Calculated properties

transition-state theory on optB88-vdW//r2SCAN+rVV10 run on Co (0001), bare, reaction MoO2Cl2 → MoO2Cl* + Cl* at a full inhibitor layer of ethanol (bound by EtOH → C2H5O* + ½ H2; 5.4 per nm²), less one molecule per cell,, surface cell area 1.47 nm², p = 10 Pa (remark: not checked against measurements; a higher saddle may lie on the way; the reference layer relaxed to a lower form; with estimated vibrations) finished: log10(forward TOF / s⁻¹) at 400 °C, without the back reaction = 4.2
DD-PBE0 run on oxygen vacancy in amorphous indium–gallium–zinc oxide (In:Ga:Zn atomic ratio 3:1:1), Δμ = 0 relative to ½O₂, EF = CBM, sample 5 with 168 atoms (remark: a learned potential made the glass; not checked against measurements; corrected for the glass's own relaxation) finished: formation energy of the most stable site plus percolation barrier for migration, charge +2 = 3.68 eV
r2SCAN+rVV10 run on amorphous carbon-doped silicon oxide (SiCOH) with a methyl/Si molar ratio of two thirds (represented by Si₂₇C₁₈O₄₅H₅₄), reaction Si-O + HBr → Si-Br + H-O of one molecule with one Si-O bond, attack on Si bonded to 4 O, cleaving one typical 1.62 Å bond to O that bridges 2 Si at 139° (remark: barely checked against measurements; the glass is a bond-switching model; probably about 0.2 eV too low, to judge by coupled cluster on molecules) finished: energy of the activated complex relative to the free gas and the bare glass = 1.19 eV, Ea (from the molecule's lowest state next to the bond) = 1.57 eV
r2SCAN+rVV10 run on AlCl₃ adsorbed on the (0001) face of β-Si₃N₄ carrying 6.0 × 10¹⁴ cm⁻² NH₂ and 6.0 × 10¹⁴ cm⁻² NH, coverage 0.67 × 10¹⁴ cm⁻², molecular state finished: net atoms-in-molecules (Bader) charge on the adsorbate = -0.04 e, vacuum level shift upon adsorption = 1.38 eV
ωB97M-V//ωB97X-D3(BJ) run on dissociative electron capture by gaseous MoCl₅(AsH₃) to give MoCl₄(AsH₃) + Cl⁻ (remark: not checked against measurements) finished: thermodynamic energy threshold E_thr at 0 K = -1.97 eV
RPBE//rev-vdW-DF2 run on CH₃CH₂CH₂C* → CH₃CH₂CHC* + H* on the Si-terminated Mo₃Si(110) surface finished: intrinsic activation energy of the surface step, from the adsorbed reactant = 0.62 eV
ωB97M-V//ωB97X-D3(BJ) run on gas-phase dissociative electron attachment e⁻ + MoO(NMe2)2 → Mo(NMe2)2⁻ + O (remark: not checked against measurements) finished: thermodynamic energy threshold E_thr at 0 K = 6.13 eV
HSE06 hybrid DFT run on GaInO₄Zn (R3m), Agᵢ defect finished: closest silver–oxygen distance, charge state +3 = 2.15 Å, closest silver–oxygen distance, charge state +2 = 2.12 Å, closest silver–oxygen distance, charge state +1 = 2.23 Å
CCSD(T) with measured sublimation enthalpies and rev-vdW-DF2's formation energy of the solid run on reaction RhCp(CO)2(g) + 2 AlH3(N(CH3)3)(g) → RhAl(s) + AlCp(g) + 2 N(CH3)3(g) + 2 CO(g) + 3 H2(g) finished: ΔH_rxn(298 K) = -0.45 eV
r2SCAN+rVV10 run on (101) surface of α-cristobalite SiO₂ at a coverage of 4.9 OCH₃ nm⁻², reaction aniline → NHPh* + H* (by N-H scission, opening one of the surface's Si-O bonds), 1.63 nm² of surface per supercell finished: dTS(H–O) of the bond formed in the reaction = 1.38 Å, dTS(N–Si) of the bond formed in the reaction = 1.85 Å, dTS(N–H) of the bond cleaved in the reaction = 1.13 Å, dTS(O–Si) of the bond cleaved in the reaction = 2.35 Å, lower bound on the saddle-point imaginary frequency = 328 cm-1
optB88-vdW run on GeCl₄ on the bare (001) surface of TiSi₂ in the C54 structure, coverage 0.64 per nm², reacted: split into Ge (on Si) and 4 × Cl (on Ti), 4 Ge-Cl bonds opened (remark: not checked against measurements; the thin slab distorts; the surface is metastable, as it has a lower form) finished: adsorption energy with surface reaction, referenced to the gas-phase molecule (exothermic negative) = -6.78 eV
scalar-relativistic r2SCAN run on Ga–Kr pair (neutral atoms, isolated), most stable electronic state found within the spin-unrestricted approach finished: spin-squared expectation value ⟨S²⟩ at 1.2 Å = 0.76, spin-squared expectation value ⟨S²⟩ at 1.3 Å = 0.76, spin-squared expectation value ⟨S²⟩ at 1.4 Å = 0.76, spin-squared expectation value ⟨S²⟩ at 1.5 Å = 0.76, spin-squared expectation value ⟨S²⟩ at 1.6 Å = 0.76, spin-squared expectation value ⟨S²⟩ at 1.8 Å = 0.76
HSE06 hybrid DFT run on cubic AlP finished: Al–P interatomic distance (4 closest P neighbours) = 2.37 Å, Al–P bond-stretching stiffness for each of the 4 P atoms closest to Al = 6.5 eV/Å²
transition-state theory on rev-vdW-DF2//r2SCAN+rVV10 run on W (110), bare, reaction MoOCl4 → MoOCl3* + Cl* at a full inhibitor layer of butanethiol (bound by BuSH → C4H9* + S* + ½ H2; 2.7 per nm²), surface cell area 1.48 nm², p = 10 Pa (remark: not checked against measurements; an unconfirmed saddle; the inhibitors move aside, over an unknown barrier; with estimated vibrations) finished: Arrhenius activation energy of the surface reaction starting from the adsorbed state at 400 °C = 0.43 eV, log10 of the surface reaction rate constant relative to the adsorbed state, k in s⁻¹, T = 400 °C = 10.0, log10 kr (reverse reaction, kr in s⁻¹) at 400 °C = 3.8, log10 of the reaction probability per surface collision at 400 °C = 0.0
HISS + one-dimensional multiphonon theory with HSE06 coupling run on zinc blende GaP, technetium substituting for gallium, N↑ − N↓ equivalent to 0 μB at q = 0 and 1 μB at q = -1 (remark: from an extrapolated curve; other routes probably dominate; such values missed their lab check badly, and real capture can be far faster) finished: direct nonradiative multiphonon electron capture cross section at T = 300 K, initial charge state 0 = 5.2e-18 cm²
ωB97X-D3(BJ) run on gaseous Mg(NEt2)(OH), name: (diethylamido)(hydroxo)magnesium finished: internuclear separation R(Mg–N) = 1.899 Å, internuclear separation R(Mg–O) = 1.767 Å, N–Mg–O angle = 180 °